Compound & Space group & Case & Method & Remark & Energy of formation [eV/atom] \\
\hline
KMnS2 & C2/c & - & PBE & - & -0.9 \\
Sn$_{2}$Ge$_{2}$CSi$_{7}$ & Cm & - & SevenNet-l3i5 (machine-learned potential) & - & 0.2 \\
InGa3Al2As6 & Cm & - & PBE & - & -0.4 \\
Hf$_{3}$AlN & Cmcm & - & RPBE & doubtful: it includes the strain energy of another functional's geometry & -0.9 \\
caesium dihydrogen arsenate (CsH$_{2}$AsO$_{4}$) & P2$_{1}$/m & - & PBE & - & -1.4 \\
L12 MnNi$_{3}$ & - & - & PBEsol & - & -0.1 \\
ordered Mg$_{0.25}$Cd$_{0.25}$Zn$_{0.5}$O & Pm & - & MACE-MPA-0+D3(BJ) (machine-learned potential) & - & -1.8 \\
spinel cadmium aluminum sulfide & - & - & r²SCAN & - & -1.1 \\
ordered In$_{0.4}$Ga$_{0.6}$As$_{0.2}$Sb$_{0.8}$ & Cm & - & r²SCAN & - & -0.3 \\
Sb3GaSe4Te2 & Cm & - & r2SCAN+D4 & doubtful: it includes the strain energy of another functional's geometry & -0.3 \\
BiSbS$_{3}$ & Cm & 2D sheet, 1 layer & PBE+D3(BJ) & - & -0.3 \\
AgIn & C2/m & - & vdW-DF-C09 & - & 0.0 \\